Calculated properties

Crystal, Symmetry, Functional, Remark, Bulk over shear modulus, Longitudinal sound speed [km/s], Transverse sound speed [km/s], Mean sound speed [km/s], Debye temperature [K], Minimum lattice thermal conductivity [W/(m K)]
monoclinic CaLaCrWO₆, Pc, r²SCAN+U, -, 2.64, 6.32, 3.17, 3.56, 462, 1.3
triclinic CoFeTi₄S₈, P1̄, r2SCAN, -, 1.40, 6.05, 3.66, 4.04, 471, 1.1
CuZnO(AsO4), Pnnm, r2SCAN, -, 2.20, 5.19, 2.76, 3.09, 388, 1.1
DyPtSb, F-43m, r2SCAN, -, 2.04, 4.03, 2.19, 2.45, 254, 0.57
YMg4Rh5, P4/mmm, r2SCAN, "metallic, and in good metals electrons carry most of the heat", 2.10, 5.23, 2.82, 3.15, 374, 0.96
monoclinic ordered Ge₀.₅Si₀.₅, C2/m, r2SCAN, -, 1.44, 6.35, 3.81, 4.22, 449, 0.99
hexagonal ZrAu₃Al₂, P6₃/mmc, r2SCAN, "metallic, and in good metals electrons carry most of the heat", 3.41, 4.12, 1.89, 2.13, 244, 0.65
monoclinic MgPd₂Pt₄, C2/m, r2SCAN, "metallic, and in good metals electrons carry most of the heat", 2.94, 4.33, 2.10, 2.36, 283, 0.77
orthorhombic MnFeP₂, Pmn2₁, r2SCAN, "metallic, and in good metals electrons carry most of the heat", 0.93, 6.34, 4.22, 4.61, 597, 1.6
Ca2InNbO6, P21/c, r2SCAN, -, 1.95, 7.31, 4.03, 4.49, 577, 1.6
tetragonal Fe₃Pd₄Cu, P4/mmm, r2SCAN, "metallic, and in good metals electrons carry most of the heat", 2.72, 5.13, 2.55, 2.86, 357, 1.0
hexagonal Sr₃Co(CN)₃, P6₃/m, r2SCAN, -, 2.38, 5.24, 2.72, 3.04, 348, 0.88
tetragonal Rb₂HgSnSe₄, I4̄2m, r²SCAN+rVV10, -, 1.75, 2.78, 1.58, 1.76, 168, 0.34
tetragonal Sr₅Bi₂O₂, P4/mmm, r²SCAN+rVV10, -, 1.72, 3.84, 2.20, 2.44, 238, 0.49
TaCr3Pt12, P4/mmm, r2SCAN, "metallic, and in good metals electrons carry most of the heat", 2.55, 4.50, 2.28, 2.56, 309, 0.83
monoclinic C₄H₁₁BBrF₄N, P2₁/m, r²SCAN+rVV10, -, 1.96, 3.76, 2.07, 2.31, 331, 1.0
orthorhombic ZnAlF₅·2H₂O, Imma, r2SCAN, -, 1.98, 6.37, 3.50, 3.90, 553, 1.7
LaPd5Au2, I4/mmm, r2SCAN, "metallic, and in good metals electrons carry most of the heat", 3.79, 3.79, 1.67, 1.89, 217, 0.59
trigonal Sc₈O₂N, P3̄m1, r2SCAN, "metallic, and in good metals electrons carry most of the heat", 2.09, 6.32, 3.42, 3.81, 425, 1.0
trigonal NiNF, P3̄m1, r²SCAN+rVV10, -, 1.71, 5.00, 2.87, 3.19, 444, 1.3
trigonal Na₂LiRhH₆, P3̄m1, r2SCAN, -, 1.46, 4.14, 2.48, 2.74, 362, 0.99
Y2ON, C2/c, r2SCAN, "metallic, and in good metals electrons carry most of the heat", 1.45, 7.21, 4.32, 4.78, 588, 1.5
tetragonal Y₃Ru₂Ir, P4/mmm, r2SCAN, "metallic, and in good metals electrons carry most of the heat", 2.35, 4.61, 2.40, 2.69, 297, 0.72
rhombohedral NaB₆C₆N₁₂H₃₀I, R3̄, r²SCAN+rVV10, -, 2.18, 4.24, 2.26, 2.53, 350, 1.1
tetragonal CrFe₂Ni, I4̄m2, r2SCAN, "metallic, and in good metals electrons carry most of the heat", 2.05, 5.70, 3.10, 3.45, 453, 1.3
rhombohedral Zr₂PdZn₁₆, R3m, r2SCAN, "metallic, and in good metals electrons carry most of the heat", 1.80, 5.04, 2.85, 3.17, 385, 1.0
monoclinic TiTeSe, P2₁/m, r²SCAN+rVV10, "metallic, and in good metals electrons carry most of the heat", 1.48, 3.14, 1.87, 2.07, 210, 0.45
monoclinic ZnGeN₂ (zinc germanium nitride), P2₁/c, r2SCAN, -, 2.10, 6.92, 3.74, 4.17, 543, 1.5
tetragonal Zr₃Fe₂Rh, P4/mmm, r2SCAN, "metallic, and in good metals electrons carry most of the heat", 2.50, 4.92, 2.51, 2.81, 327, 0.84
NASICON-type AgSn₂(PO₄)₃, -, r2SCAN, -, 2.42, 7.08, 3.65, 4.09, 510, 1.4
monoclinic Sr₅Si₂N₆, C2/c, r2SCAN, -, 2.15, 5.71, 3.06, 3.42, 399, 1.0
tetragonal Sc₄Co₅Al, P4/mmm, r2SCAN, "metallic, and in good metals electrons carry most of the heat", 1.51, 5.97, 3.54, 3.92, 477, 1.2